Computed values

According to r²SCAN, Sn$_{4}$Y$_{4}$Zn$_{3}$ (R3m, no. 160) (spin-restricted) has a bulk modulus of 68 GPa.